Simulation summary

[r2SCAN meta-GGA] low-density amorphous InGaZnO4 (5.24 g/cm³), Ga atom (bonded to 4 O; 3.47 Å from the defect) at an O vacancy holding one H (charge +1; as H on metal; the missing O was bonded to 2 Ga and 1 Zn; nearest metals Ga at 1.9 Å, Zn at 2.7 Å, Ga at 3.1 Å, Zn at 3.2 Å and Ga at 3.3 Å) (remark: such values missed their lab check; a learned potential made the glass; the sign means little, as η is near 1): quadrupole coupling C_Q of ⁷¹Ga = -20.5 MHz, field-gradient asymmetry η = 0.92